DFT results

* K3RbSeTe4 [Imm2], -1.5% biaxial strain in the (001) plane, other dimensions held: PBE energy relative to the unstrained cell 2.471 meV/atom, mean in-plane stress, positive in tension -0.475 GPa
* Cu3K3As2 [R-3m], +1.5% biaxial strain parallel to (0001): SevenNet-0 (machine-learned potential) energy relative to the unstrained cell 1.167 meV/atom, mean in-plane stress, positive in tension 0.488 GPa
* Sn2Cu3Ag3 [Pmm2], +0.75% biaxial strain parallel to (100): PBEsol (remark: doubtful) energy relative to the unstrained cell 1.067 meV/atom
* HgZnSeTe [R3m], -3% uniaxial strain along [0001]: PBE energy relative to the unstrained cell 5.461 meV/atom, uniaxial stress, positive in tension -1.913 GPa
* cubic strontium titanium oxide [Pm-3m], +0.5% [111] uniaxial strain: rev-vdW-DF2 energy relative to the unstrained cell 0.269 meV/atom, uniaxial stress, positive in tension 1.417 GPa
* Sr2HgB2O6 [R-3m], -1% biaxial strain in the (0001) plane: PBE energy relative to the unstrained cell 1.958 meV/atom, mean in-plane stress, positive in tension -2.316 GPa
* Zn3MgO4 [I-42m], +1.5% biaxial strain parallel to (100): r2SCAN energy relative to the unstrained cell 1.616 meV/atom, mean in-plane stress, positive in tension 1.429 GPa
* SnTiBa2O6 [P4/mmm], under biaxial strain of +3% in the (001) plane, other dimensions fixed: MACE-MPA-0+D3(BJ) (machine-learned potential) energy relative to the unstrained cell 24.78 meV/atom, mean in-plane stress, positive in tension 8.933 GPa